Computed values

With DFT-r2SCAN, we obtain for RhMo4V5 (space group P4/mmm) (remark: metallic, and in good metals electrons carry most of the heat) a Pugh ratio (K/G) of 3.28, a vl of 6.22 km s⁻¹, a transverse speed of sound of 2.90 km s⁻¹, a Debye-averaged speed of sound of 3.26 km s⁻¹, a ΘD of 401 K and a theoretical minimum κL of 1.1 W m⁻¹ K⁻¹.